Simulation summary

- OH-terminated amorphous TiO2 (4.1 OH nm⁻²), reaction O-H* + HfCp(OMe)3 → O-Hf(C5H5)(OMe)2* + MeOH (HfCp(OMe)3 = (cyclopentadienyl)trimethoxohafnium), 1.46 nm² cell, gas at 10 Pa: transition-state theory on r²SCAN+rVV10 (remark: not checked against measurements; one patch of a glass that a learned potential made; with estimated vibrations) E_a,des of the gaseous product at 250 °C (Arrhenius) 1.40 eV, log10(A_des / s⁻¹) for the gaseous product at 250 °C 18.4, log10 of the rate coefficient for desorption of the gaseous product in s⁻¹ at 250 °C 4.9
- an isolated pair of neutral Mg and Ar atoms, lowest electronic state found, spin-unrestricted: scalar-relativistic MP2 (remark: unlike r2SCAN's) net unpaired electron count at an internuclear distance of 0.4 Å 2, net unpaired electron count at an internuclear distance of 0.6 Å 0.00
- an adlayer of atomic O on Si-terminated hexagonal MoSi2(10-11), 1.07 nm² cell: r²SCAN+rVV10//rev-vdW-DF2 (remark: not checked against measurements; the surface itself rearranges; may be far too high, as forms that rebuild the surface were set aside) integral formation energy per adsorbate at 23.4 nm⁻², referred to gaseous O2 -3.73 eV
- the gas-phase reaction MoH2Cp2 + cyclo[OSiH2OSiH2OSiH2OSiH2] → MoH(OSiH2OSiH2OSiH2OSiH3)Cp2, second reactant: a molecular model of a siloxane ring of four Si; surface modeled: silica: ωB97X-D3(BJ) separation in the product of the molybdenum and hydrogen atoms whose bond was cleaved 4.06 Å, BO_Mayer(Mo–H) of the broken bond in the product 0.00, length of the newly formed Mo–O bond in the product 2.08 Å, Mayer bond order (MBO) of the newly formed Mo–O bond in the product 0.58, length of the newly formed Si–H bond in the product 1.49 Å, Mayer bond order (MBO) of the newly formed Si–H bond in the product 0.94
- bare (-111) surface of monoclinic HfO2, C atom (in C9H24HfN3; bonded to 3 H and C; C-C 1.52 Å) of the adsorbed product of the step Hf(NEtMe)4 → Hf(NEtMe)3* + NEtMe*, coverage 0.76 per nm²: PBEsol ΔSCF on r²SCAN+rVV10 geometries (remark: its lab check passed, but had no case like this; the product may have lower forms) C 1s binding energy (referenced to the vacuum level of the adsorbate-free surface, calibrated to one measured line) 290.12 eV
- bare (110)-oriented molybdenum surface, Hf atom (bonded to 4 O, and to Mo of the surface) of intact adsorbed Hf(OMe)4, coverage 0.89 per nm²: RPBE ΔSCF on r²SCAN+rVV10 geometries (remark: not checked against measurements; less sure for a transition metal in a compound) core-level Hf 4f7/2 binding-energy shift (relative to Hf bonded to 4 O in gaseous Hf(OMe)4, after adding the adsorbate-free surface's work function) -1.73 eV
- substitutional defect Cl_Bi in an unsupported BiOCl sheet one monolayer thick: HSE06 most stable charge state for E_F at midgap -2 e, upper limit of the stable charge-state range 2 e, lower end of the range of stable charges -2 e
- dehydrated a-SiO2 (strained, exposed Si sites, 1.4 free OH nm⁻²), intact adsorbed MeOH, coverage 0.69 per nm²: r²SCAN on r²SCAN+rVV10 geometries (remark: one small patch, and a learned potential made the glass; the surface is metastable, as it has a lower form) vacuum level (VL) shift due to the adsorbate, referenced to the adsorbate-free surface -0.86 eV
- the gas-phase oxidative addition CuCl + SiH2Cl2 → CuH(SiHCl2)Cl: transition-state theory with Eckart tunneling on CCSD(T)//ωB97X-D3(BJ) (remark: the same calculation in ωB97M-V missed its lab check on rates; part of the path wasn't followed, so the barrier may be higher; needs a change of spin, so may be far slower; may be far slower at low pressure; a path in another spin may be far faster; its basis overbinds saddles with such heavy atoms, so the barrier is probably too low) log10 k_HPL (triplet pathway, T = 100 °C, k in cm³/molecule/s) -50.4, log10 k_HPL (triplet pathway, T = 200 °C, k in cm³/molecule/s) -42.6, log10 k_HPL (triplet pathway, T = 300 °C, k in cm³/molecule/s) -37.4, log10 k_HPL (triplet pathway, T = 400 °C, k in cm³/molecule/s) -33.8
- Cu (Fm-3m), W_Cu-B_i pair, 108-site supercell: RPBE on rescaled r²SCAN geometries (remark: not checked against measurements; the lone B has another site of nearly the same energy; only an order of magnitude, with no vibrational entropy) equilibrium log₁₀[c_pair/(c_1 c_2)] in dilute solution at 100 °C (c_1 and c_2 for unpaired atoms, all concentrations per host atom) 9.8, equilibrium log₁₀[c_pair/(c_1 c_2)] in dilute solution at 400 °C (c_1 and c_2 for unpaired atoms, all concentrations per host atom) 5.8
- splitting of the silicon–nitrogen bond of Si(NH2)2-NH in the Si(NH2)2NH(SiH2NH)3 ring, a molecular model of silicon nitride, on reaction with HF in water, 3 further explicit waters, etchant at 1 mol/L, associative path: ωB97M-V/SMD//B3LYP-D4 (remark: this method missed its lab check) Gibbs free energy of the reactant complex relative to the separated reactants at 25 °C 6.7 kJ mol⁻¹, G(TS1) − G(separated reactants) for Si–F formation at 25 °C 18.5 kJ mol⁻¹, Gibbs free energy at 25 °C of adduct intermediate Int1 referenced to the infinitely separated reactants -49.1 kJ mol⁻¹, ΔG(separated reactants → adduct Int2) at 25 °C 12.2 kJ mol⁻¹, relative Gibbs energy of the third transition state (hydrogen transfer, 25 °C, separated reactants = 0) 13.3 kJ mol⁻¹, free energy of adduct intermediate IM3 with respect to the isolated reactants at 25 °C 4.0 kJ mol⁻¹
- single-atom Ni adsorbate on free-standing penta-PdSe2 monolayer: HSE06 (remark: such sites, shapes and spins missed their lab check) net spin magnetic moment (q = +1) 1 μ_B, nearest-neighbour Ni–Se distance in charge state +1 2.21 Å, Ni height above the top atomic layer in charge state +1 0.30 Å, Bader charge of Ni for the defect in charge state +1 0.58 e, net spin magnetic moment (q = 0) 2 μ_B, nearest-neighbour Ni–Se distance in charge state 0 2.23 Å